Computed values

DFT-r2SCAN predicts that W3MoO12 (Pmm2) (at 8 GPa) has a calculated minimum vertical band gap of 0.711 eV.
HSE03 gives CdHgZn3Se5 (Imm2) (+3% biaxial strain in the (001) plane, other dimensions held) a calculated minimum vertical band gap of 1.124 eV.
DFT-PBEsol gives Rb4NaInLi2Te4 (I-42m) a calculated minimum vertical band gap of 1.302 eV.
M11 gives AgAlSTe (I212121) a calculated minimum vertical band gap of 6.580 eV.
In experiments on unstrained KBr (rock salt, Fm-3m), the band gap is 7.4 eV (mostly low-temperature values). DD-RSH-CAM predicts that rock salt KBr (-1.5% uniaxial strain along [111]) has a calculated minimum vertical band gap of 7.615 eV.
DFT-PBEsol predicts that MgHg2Zn3Te6 (P3m1) (-1.2% biaxial strain in the (10-10) plane) has a calculated minimum vertical band gap of 0.309 eV.
DFT-HSE06 gives Sr4SO3 (P-43m) a calculated minimum vertical band gap of 3.708 eV.
ωB97X gives TiSnPtS6 (P3m1) (+0.8% biaxial strain in the (0001) plane) a calculated minimum vertical band gap of 5.377 eV.
DFT (LDA) predicts that Ba3Sb2P (P-62m) has a calculated minimum vertical band gap of 0.610 eV.
HISS gives Nb2Re2S7Te (Pm) a calculated minimum vertical band gap of 1.597 eV.
DFT-PBEsol predicts that RuIn3 (P42/mnm) has a calculated minimum vertical band gap of 0.592 eV.
DFT-HSE06 gives HgMg2Zn2STe4 (P1) (on the lattice of HgZn2Cd2STe4) a calculated minimum vertical band gap of 1.838 eV.
sX-LDA gives C6H14F2N2O10Sn2 (P-1) (at 3 GPa) a calculated minimum vertical band gap of 3.381 eV and a hole effective mass (harmonic mean over directions) of 2.029 m₀.
DFT-HSE06 predicts that MgB6 (Pm-3m) has a calculated minimum vertical band gap of 1.310 eV.
DFT-HSE06 predicts that Sr2Ca2MgCdP4 (Cm) has a calculated minimum vertical band gap of 2.099 eV.
SCAN+rVV10 gives Cs2PbF2Br4 (C2/m) a calculated minimum vertical band gap of 1.573 eV.
DFT (LDA) gives cubic double perovskite ScPb2TaO6 a calculated minimum vertical band gap of 2.481 eV.
PBEsol+D3 predicts that SNF3 (Pnma) (at 4 GPa) has a calculated minimum vertical band gap of 4.681 eV.
DFT (LDA) gives C2H4S2 (Pna21) (+2.25% shear strain between [010] and [100]) (remark: doubtful: the cell may not be fully relaxed) a calculated minimum vertical band gap of 2.043 eV.
HISS gives C12H9NOS2 (P21/c) (at 2 GPa) a calculated minimum vertical band gap of 3.693 eV and a hole effective mass (harmonic mean over directions) of 1.441 m₀.
evGW0@PBEsol predicts that RbPbP (P63mc) has a calculated minimum vertical band gap of 0.841 eV.
HSEsol gives AlB3P3As (Cm) a calculated minimum vertical band gap of 1.554 eV.
DFT-HSE06 gives InNbO4 (P2/c) (+1.5% uniaxial strain along [010]) a calculated minimum vertical band gap of 4.894 eV and a median optical transition energy E_med of 8.822 eV.
DD-r2SCANH predicts that BaMg2Si2O7 (C2/c) has a calculated minimum vertical band gap of 8.713 eV.